{"formula": "In5Fe2Hf4", "sg": "P2/m", "xc": "DFT-r2SCAN", "local magnetic moment on Fe [μ_B]": 1.49}